Calculated properties

* trigonal lithium indium ruthenium hydride LiInRuH6 (P312): PET-OMat-S (machine-learned potential) enthalpy of formation -0.10 eV/atom
* CoSi (P63/mmc): GGA-PBEsol enthalpy of formation -0.46 eV/atom [observed: CoSi (P213): formation enthalpy -100 kJ/mol (298 K)]
* Zr2VMn (R-3m): SevenNet-l3i5 (machine-learned potential) enthalpy of formation 0.11 eV/atom
* Laves phase CsBi2: MACE-MPA-0 (machine-learned potential) enthalpy of formation -0.29 eV/atom
* monoclinic Be3ZnAt8 (C2): r2SCAN+D3(BJ) enthalpy of formation -0.65 eV/atom
* tetragonal calcium mercury fluoride CaHgF4 (P4/mmm): BLYP enthalpy of formation -3.15 eV/atom
* monoclinic Te4Sb3AsCl4 (Cm): rVV10 enthalpy of formation -0.49 eV/atom
* tetragonal gold gallium telluride AuGaTe2 (I-42d): PET-MAD-S 1.6 (machine-learned potential) enthalpy of formation -0.27 eV/atom
* rhombohedral indium bismuth telluride InBiTe2 (R-3m): AM05 (remark: doubtful: it includes the strain energy of another functional's geometry) enthalpy of formation -0.23 eV/atom
* tetragonal barium tin nitride BaSnN2 (P4/nmm): GGA-PBEsol enthalpy of formation -0.33 eV/atom
* rhombohedral calcium iridium germanide CaIrGe2 (R-3m): RPA@r2SCAN (remark: doubtful: it includes the strain energy of another functional's geometry) enthalpy of formation -0.45 eV/atom
* tetragonal zinc tin sulfide Zn2SnS4 (I-4): WC enthalpy of formation -0.61 eV/atom
* VWMo2S6Se2 (P1): LDA (remark: doubtful: it includes the strain energy of another functional's geometry) enthalpy of formation -0.96 eV/atom
* tetragonal cesium lithium mercury sulfide CsLiHgS2 (I-4m2): GGA-PBEsol enthalpy of formation -0.93 eV/atom
* trigonal dysprosium nickel oxide DyNi2O6 (P-31m): GGA-PBEsol enthalpy of formation -1.48 eV/atom
* cubic tin yttrium carbide SnY3C (Pm-3m): HSE (remark: doubtful: it includes the strain energy of another functional's geometry) enthalpy of formation -0.79 eV/atom